Calculated properties

r2SCAN meta-GGA predicts that orthorhombic Ga3Pt5 (#65) has an imaginary dielectric function ε_2 (interband only) at 0.5 eV of 19, an imaginary dielectric function ε_2 (interband only) at 0.75 eV of 23, an imaginary dielectric function ε_2 (interband only) at 1 eV of 25, an imaginary dielectric function ε_2 (interband only) at 1.25 eV of 27, an imaginary dielectric function ε_2 (interband only) at 1.5 eV of 24 and an imaginary dielectric function ε_2 (interband only) at 2 eV of 19.

r2SCAN meta-GGA gives orthorhombic Al10Ru2Yb (#63) an imaginary dielectric function ε_2 (interband only) at 0.5 eV of 60, an imaginary dielectric function ε_2 (interband only) at 0.75 eV of 36, an imaginary dielectric function ε_2 (interband only) at 1 eV of 27, an imaginary dielectric function ε_2 (interband only) at 1.25 eV of 28, an imaginary dielectric function ε_2 (interband only) at 1.5 eV of 24 and an imaginary dielectric function ε_2 (interband only) at 2 eV of 31.

r²SCAN+U predicts that Ag2NiO3 (P-3m1) has an imaginary dielectric function ε_2 (interband only) at 3 eV of 1.6 and an imaginary dielectric function ε_2 (interband only) at 5 eV of 3.4.

r2SCAN meta-GGA predicts that tetragonal FePd (iron palladium) (#129) has an imaginary dielectric function ε_2 (interband only) at 0.5 eV of 60, an imaginary dielectric function ε_2 (interband only) at 0.75 eV of 50, an imaginary dielectric function ε_2 (interband only) at 1 eV of 34, an imaginary dielectric function ε_2 (interband only) at 1.25 eV of 22, an imaginary dielectric function ε_2 (interband only) at 1.5 eV of 26 and an imaginary dielectric function ε_2 (interband only) at 2 eV of 20.

r2SCAN meta-GGA predicts that cubic Co4MnY (#216) has an imaginary dielectric function ε_2 (interband only) at 0.5 eV of 29, an imaginary dielectric function ε_2 (interband only) at 0.75 eV of 39, an imaginary dielectric function ε_2 (interband only) at 1 eV of 47, an imaginary dielectric function ε_2 (interband only) at 1.25 eV of 52, an imaginary dielectric function ε_2 (interband only) at 1.5 eV of 36 and an imaginary dielectric function ε_2 (interband only) at 2 eV of 24.

r2SCAN meta-GGA gives tetragonal PtCaSrBa2 (#123) an imaginary dielectric function ε_2 (interband only) at 0.5 eV of 31, an imaginary dielectric function ε_2 (interband only) at 0.75 eV of 29, an imaginary dielectric function ε_2 (interband only) at 1 eV of 29, an imaginary dielectric function ε_2 (interband only) at 1.25 eV of 20, an imaginary dielectric function ε_2 (interband only) at 1.5 eV of 15 and an imaginary dielectric function ε_2 (interband only) at 2 eV of 5.8.

r2SCAN meta-GGA predicts that orthorhombic Ga4Y3 (#63) has an imaginary dielectric function ε_2 (interband only) at 3 eV of 14 and an imaginary dielectric function ε_2 (interband only) at 5 eV of 9.4.

r2SCAN meta-GGA gives tetragonal InPd2Th2 (#127) an imaginary dielectric function ε_2 (interband only) at 3 eV of 12 and an imaginary dielectric function ε_2 (interband only) at 5 eV of 9.8.